Task: estimate the r2SCAN+rVV10 result for ordered Hg₀.₅Zn₀.₅Te (I4̄2d).
Answer: average volume per atom 31.2 Å3/atom

Q: What does r2SCAN give for boron carbide (B₁₃C₂)?
A: The average volume per atom is 7.4 Å3/atom.

Task: estimate the r2SCAN+rVV10 result for Ti₂TaFe₆AlSi₂ (Immm).
Answer: average volume per atom 11.7 Å3/atom

Q: What does r2SCAN give for Sc6PtCu26Al3 (P-4m2)?
A: The average volume per atom is 13.4 Å3/atom.

Task: estimate the r2SCANh result for Ca₁₀As₂S₇ (P2₁/c).
Answer: average volume per atom 24.6 Å3/atom

Q: What does r2SCAN give for intermetallic TiRh₂Cu (P4₂/mmc)?
A: The average volume per atom is 13.4 Å3/atom.

Task: estimate the r2SCAN result for double perovskite Sr₂TmSbO₆.
Answer: average volume per atom 13.8 Å3/atom

Task: estimate the r2SCAN result for La2Ti3O9 (C2/m).
Answer: average volume per atom 12.5 Å3/atom

Task: estimate the LDA result for intermetallic Rh₃Pd₂Be₃ (P4/mmm).
Answer: average volume per atom 11.2 Å3/atom

Task: estimate the HSE06 result for the calcium cadmium oxide CaCdO₂ (R3̄m).
Answer: average volume per atom 13.3 Å3/atom

Task: estimate the r2SCAN result for Y3Co (Pnma).
Answer: average volume per atom 26.4 Å3/atom

Task: estimate the r2SCAN result for Dy₄O₅S (P2/m).
Answer: average volume per atom 15.7 Å3/atom